Calculated properties

[r2SCAN, for the best-conducting or the mean polarisation] Ga3PdPr (I-4m2, tetragonal) (remark: above a zero of ε1 at 1.54 eV that is too damped to count): energy of the lowest plasmon for the best-conducting or the mean polarisation = 13.72 eV
[r2SCAN, for the best-conducting or the mean polarisation] AlCHf3 (Cmcm, orthorhombic) (remark: above a zero of ε1 at 1.69 eV that is too damped to count): energy of the lowest plasmon for the best-conducting or the mean polarisation = 18.21 eV
[r2SCAN, for the best-conducting or the mean polarisation] Er3Cu4Ge4 (Immm) (remark: above a zero of ε1 at 1.09 eV that is too damped to count): energy of the lowest plasmon for the best-conducting or the mean polarisation = 16.08 eV
[r2SCAN, for the best-conducting or the mean polarisation] B2 AlCo (Pm-3m, cubic) (remark: above a zero of ε1 at 1.47 eV that is too damped to count): energy of the lowest plasmon for the best-conducting or the mean polarisation = 20.58 eV
[r2SCAN, for the best-conducting or the mean polarisation] CdGaSm (P-62m, hexagonal) (remark: above a zero of ε1 at 0.27 eV that is too damped to count): energy of the lowest plasmon for the best-conducting or the mean polarisation = 12.23 eV
[r2SCAN+rVV10, for the best-conducting or the mean polarisation] HfMoTc (Cmcm, orthorhombic) (remark: above a zero of ε1 at 1.17 eV that is too damped to count): energy of the lowest plasmon for the best-conducting or the mean polarisation = 11.02 eV
[r2SCAN+rVV10, for the best-conducting or the mean polarisation] AlEr6Ga2 (Pnma, orthorhombic), wavelength: 633, thickness: 10 (remark: above a zero of ε1 at 0.76 eV that is too damped to count): energy of the lowest plasmon for the best-conducting or the mean polarisation = 13.75 eV
[r2SCAN, for the best-conducting or the mean polarisation] AlNiTm4 (F-43m, cubic), wavelength: 365, thickness: 10 (remark: above a zero of ε1 at 1.60 eV that is too damped to count): energy of the lowest plasmon for the best-conducting or the mean polarisation = 13.48 eV